DFT results

r²SCAN predicts that Nb2WVC4 (P3m1) has a density of states N(E) averaged over approximately EF ± 0.2 eV of 0.705 states/eV per atom.
MS-PBEl predicts that Rh3Cu2In intermetallic (P4/mmm, tetragonal) has a density of states N(E) averaged over approximately EF ± 0.2 eV of 0.917 states/eV per atom, a spin polarization near the Fermi level of -26.24 % and a largest atomic spin magnetic moment of 0.727 Bohr magnetons.
HSE predicts that V3W5 intermetallic (Im-3m, cubic) (at the lattice parameters of Nb3W5) has a density of states N(E) averaged over approximately EF ± 0.2 eV of 0.657 states/eV per atom.
BEEF-vdW gives orthorhombic copper germanium selenide (+1% biaxial strain in (001), no Poisson relaxation) a density of states N(E) averaged over approximately EF ± 0.2 eV of 0.194 states/eV per atom, a strain energy of 1.528 meV/atom and a mean biaxial stress (tension positive) of 1.132 GPa.
HSEsol gives VZn3 (Cmcm) a density of states N(E) averaged over approximately EF ± 0.2 eV of 0.248 states/eV per atom, a spin polarization near the Fermi level of -27.12 % and a largest atomic spin magnetic moment of 1.435 Bohr magnetons.
HSE predicts that monoclinic tungsten diphosphide (+1.5% uniaxial strain parallel to [100]) has a density of states N(E) averaged over approximately EF ± 0.2 eV of 0.174 states/eV per atom, a strain energy of 4.189 meV/atom and a uniaxial stress (tension positive) of 6.144 GPa.
optB86b-vdW gives Sc2PdAg (Fm-3m) a density of states N(E) averaged over approximately EF ± 0.2 eV of 0.820 states/eV per atom and a mean magnitude of the group velocity on the Fermi surface of 4.628 10⁵ m/s.
HISS predicts that Hf2GaN (P63/mmc) (+1.5% uniaxial strain along [1-100], other dimensions held) (remark: doubtful) has a density of states N(E) averaged over approximately EF ± 0.2 eV of 0.258 states/eV per atom.
MS-PBEl predicts that Mo2RhPt (Pmmm) has a density of states N(E) averaged over approximately EF ± 0.2 eV of 0.652 states/eV per atom and a mean magnitude of the group velocity on the Fermi surface of 4.629 10⁵ m/s.
HSE gives CrB3 (R-3m) (on the lattice of WB3) (remark: doubtful: the average over energy may be far from the value at the Fermi level itself, and can even change the other way) a density of states N(E) averaged over approximately EF ± 0.2 eV of 0.153 states/eV per atom.
r²SCAN predicts that AuZn4 intermetallic (Immm, orthorhombic) (at the lattice parameters of AuAg4) has a density of states N(E) averaged over approximately EF ± 0.2 eV of 0.320 states/eV per atom.
r²SCAN gives NbNi (P4/mmm) a density of states N(E) averaged over approximately EF ± 0.2 eV of 0.904 states/eV per atom, a mean magnitude of the group velocity on the Fermi surface of 4.418 10⁵ m/s, a free-carrier plasma energy averaged over all directions of 6.707 eV, an ωp (basal plane) of 6.836 eV, a bare c-axis plasma frequency ωp,c of 6.443 eV and a mean ρ0 × λ over crystal directions of 6.123 10⁻¹⁶ Ω m².
BLYP predicts that Sc2NiZn intermetallic (Fm-3m, cubic) has a density of states N(E) averaged over approximately EF ± 0.2 eV of 0.717 states/eV per atom and a mean magnitude of the group velocity on the Fermi surface of 3.867 10⁵ m/s.
optB88-vdW predicts that YGeTe (P4/nmm, tetragonal) has a density of states N(E) averaged over approximately EF ± 0.2 eV of 0.552 states/eV per atom.
r2SCAN+rVV10 gives BaZnGa2Al intermetallic (I-4m2, tetragonal) a density of states N(E) averaged over approximately EF ± 0.2 eV of 0.315 states/eV per atom, a free-carrier plasma energy averaged over all directions of 4.655 eV, an ωp (basal plane) of 5.023 eV, a bare c-axis plasma frequency ωp,c of 3.813 eV, a mean ρ0 × λ over crystal directions of 17.41 10⁻¹⁶ Ω m² and a ρλ perpendicular to the c-axis of 15.88 10⁻¹⁶ Ω m².
optB88-vdW gives strontium lanthanum gold phosphide (SrLaAu2P2) (P-3m1, trigonal) (-1.2% uniaxial strain parallel to [11-20]) a density of states N(E) averaged over approximately EF ± 0.2 eV of 0.368 states/eV per atom.